Computed values

## biaxially strained GaAs(110) (−1.5% in plane, otherwise clean), reaction CH3* + H* → CH4(g) (recombinative desorption) at two bonded surface atoms (Ga-CH3 and As-H), surface supercell of 1.31 nm²
RPBE//r2SCAN+rVV10 results
remark: not checked against measurements
reaction energy (to the separated products): -0.74 eV
reaction energy (to the adsorbed products, before desorption): -0.59 eV
desorption energy of the gaseous product: -0.15 eV

## the reaction HCOOH* → COOH* + H* on Ir(111) precovered with 1.9 acac per nm², 1.61 nm² cell, acac: acetylacetonate
rev-vdW-DF2 results
remark: not checked against measurements
reaction energy (each species adsorbed separately): -0.89 eV

## pristine rutile GeO2(110), etch step *OH + *OH → *O + H2O(g) (H2O forming from OH and a neighbouring OH; once the site has reacted with 2 HF), in-plane cell area of 1.07 nm²
HSE06-D3(BJ)//r2SCAN+rVV10 results
remark: not checked against measurements; other bonds change too; sensitive to the slab's thickness; the initial surface may have a lower form
reaction energy (to the separated products, at the best site found): 1.98 eV

## CH2CH(ads) → C2H2(ads) + H(ads) on Al-terminated Ni2Al3(10-11)
rev-vdW-DF2 results
remark: not checked against measurements
reaction energy (each species adsorbed separately): -0.34 eV